| Formula | System | Theory | Remark | Result |
|---|---|---|---|---|
| monoclinic hafnium oxide (11-1)/cubic zirconium nitride (100) stack | - | r2SCAN+rVV10 | this method missed its lab check | bulk static εzz of the film material (z along the film normal) 16.7; electronic contribution to the film material's bulk dielectric constant along the normal 4.52 |
| C49-TiSi2(010) contact on Si0.5Ge0.5(001) with B at the Ge or Si site of the interface | 1.62×10¹⁴ per cm² | r2SCAN meta-GGA | another sort of site lies lower; the Fermi level reaches a band edge; an idealized interface; this method failed its lab check | n-type Schottky barrier ΦBn 0.71 eV; p-type SBH -0.12 eV |
| R-3 MgTiO3(0001) on R-3c AlF3(10-11) | - | r2SCAN+rVV10 with HSE06 band edges | - | VBO (MgTiO3 − AlF3) 4.23 eV; CBO (MgTiO3 − AlF3) -1.25 eV |
| cubic nickel monoaluminide (110)/B1 holmium monosulfide (100) stack | - | r2SCAN+rVV10 | - | ideal work of separation (W_sep) 1.79 J/m²; closest atomic contact across the interface 2.29 Å; work function of NiAl minus that of HoS 2.43 eV |
| NiAl(110) on ScN(001) (rock salt structure) | - | r2SCAN+rVV10 | - | separation between the metal and substrate slabs 2.34 Å |
| BaW on amorphous Al2O3 | - | r2SCAN meta-GGA | a learned potential made the glass | vacuum WF of the gate electrode with the dielectric removed 2.280 eV; unrelaxed W_sep 2.158 J/m² |
| silicon(111)–chromium monosilicide interface, with segregated Mg | - | r2SCAN with HSE06 band edges | this method failed its lab check | n-SBH 0.45 eV; p-SBH 0.67 eV |
| 2D heterostructure lead iodide/gallium selenide | - | r2SCAN+rVV10 with HSE06 band edges | this method failed a lab check: barrier for holes | VBO (GaSe − PbI2) 0.456 eV |
| tetragonal praseodymium oxyiodide (001) on trigonal BaMg2Bi2(0001) | - | r2SCAN+rVV10 with HSE06 band edges | 4f levels left out | VBO (PrOI − BaMg2Bi2) -3.67 eV; CBO (PrOI − BaMg2Bi2) 0.08 eV |
| 2D heterostructure GeBi2Te4/hafnium diselenide | - | r2SCAN+rVV10 | - | binding energy per unit area 14.08 meV Å⁻²; separation between the two sheets 3.515 Å; interface dipole -0.114 eV |
| α-CaF2(110) on hexagonal aluminum nitride (11-20) | - | r2SCAN+rVV10 with HSE06 band edges | - | VBO (CaF2 − AlN) -4.18 eV; CBO (CaF2 − AlN) -0.33 eV |
| indium in iridium at 400 K | - | r2SCAN meta-GGA | - | Gibbs free energy of grain boundary segregation -0.786 eV; lowest site segregation energy ΔE_seg -1.187 eV; solute misfit volume 4.654 Å^3 |
| β-Ga2O3(010)–aluminum interface | - | r2SCAN with HSE06 band edges | this method failed its lab check | n-SBH -0.03 eV; p-SBH 4.21 eV |
| cubic carbon(110) on hexagonal aluminum nitride (11-20) | - | r2SCAN+rVV10 with HSE06 band edges | - | VBO (C − AlN) 2.13 eV; CBO (C − AlN) 1.79 eV |
| Fm-3m YB12(110) on P3121 Te(10-10) | - | r2SCAN+rVV10 | - | closest atomic contact across the interface 2.24 Å; interface dipole -1.34 eV |
| gallium arsenide (110)–Nb3Ga2 interface | - | r2SCAN meta-GGA | - | interfacial energy γ 1.21 J/m² |
| zinc oxide (0001)–barium interface | - | r2SCAN meta-GGA | - | interfacial energy γ -3.01 J/m² |
| orthorhombic perovskite SrNbO3(010)/cubic barium oxide (100) stack | - | r2SCAN+rVV10 | this method failed a lab check: work of separation | ideal work of separation (W_sep) 2.83 J/m² |
| TiOs on Si(111) | - | r2SCAN with HSE06 band edges | this method failed its lab check | n-SBH 0.30 eV; p-SBH 0.82 eV |
| cubic cesium hexachlorostannate (110)/orthorhombic gadolinium aluminate (100) stack | - | r2SCAN+rVV10 | - | ideal work of separation (W_sep) 0.54 J/m²; closest atomic contact across the interface 2.66 Å; interface dipole -0.62 eV |
| hexagonal beryllium oxide (10-10)/face-centered cubic palladium(100) stack | - | r2SCAN+rVV10 | this method missed its lab check | bulk static εzz of the film material (z along the film normal) 6.71; electronic contribution to the film material's bulk dielectric constant along the normal 2.95 |
| HfIr3 on Ge(110) | - | r2SCAN with HSE06 band edges | this method failed its lab check | n-SBH 0.49 eV; p-SBH 0.16 eV |
| molybdenum(110) bonded to scheelite-structured barium tungstate (001) | - | r2SCAN+rVV10 | this method failed a lab check: a work of adhesion's change between two substrates | separation work 1.32 J/m²; effective work of adhesion min(W_sep, 2γ_metal) 1.32 J/m²; wetting angle 128 deg |
| PtSi on diamond(001) | - | r2SCAN meta-GGA | - | interfacial energy γ 3.88 J/m² |
| amorphous Sc0.5Tb0.5O1.09N0.27 on InP | - | r2SCAN meta-GGA | a learned potential made the glass; this method failed its lab check | insulator mass density ρ 6.039 g/cm³; electronic contribution to the insulator's dielectric constant 4.570 |
| junction between In0.5Al0.5As0.6875Sb0.3125 and In0.8125Al0.125Ga0.0625As, coherently strained to (001)-oriented InAs | - | HSE06 with spin–orbit coupling | - | CBO (In0.8125Al0.125Ga0.0625As − In0.5Al0.5As0.6875Sb0.3125) -0.582 eV; VBO (In0.5Al0.5As0.6875Sb0.3125 − In0.8125Al0.125Ga0.0625As) 0.125 eV; theoretical band gap Eg of In0.5Al0.5As0.6875Sb0.3125 0.929 eV; theoretical band gap Eg of In0.8125Al0.125Ga0.0625As 0.472 eV |
| cubic vanadium nitride (100)/hexagonal tungsten diselenide (0001) stack | - | r2SCAN+rVV10 | this method failed a lab check: work of separation | ideal work of separation (W_sep) 0.59 J/m² |
| tetragonal diplatinum silicide (101)/tetragonal Sr4P2O(001) interface | - | r2SCAN+rVV10 with HSE06 band edges | this method failed a lab check: a barrier's change between two metals on one substrate | n-SBH 0.67 eV; p-SBH 1.23 eV |
| Si→C substitution at the NiSi2/Si(111) interface (type B) | 1.95×10¹⁴ per cm² | HSE06 hybrid DFT | another sort of site lies lower; a lone dopant may differ; an idealized interface; the same calculation in r2SCAN failed its lab check | dopant segregation energy (interface minus Si bulk) 0.00 eV; interface segregation energy with respect to a bulk-like site in NiSi2 -2.19 eV; partition energy in NiSi2 relative to Si 2.19 eV; dopant-induced shift of the electron Schottky barrier 0.00 eV |
| cubic Sr3SnO(111)/trigonal bismuth phosphate (0001) stack | - | r2SCAN+rVV10 | this method failed a lab check: work of separation | ideal work of separation (W_sep) 2.85 J/m² |
| germanium(001)–Pd3P interface | - | r2SCAN meta-GGA | - | interfacial energy γ 0.42 J/m² |
| monolayer indium monoselenide supported on tantalum carbide (100) | - | r2SCAN+rVV10 | - | unrelaxed work of adhesion 0.550 J/m²; sheet-to-surface distance 3.066 Å; WF of the contact 3.598 eV; ΔE_vac on adding the sheet 0.541 eV |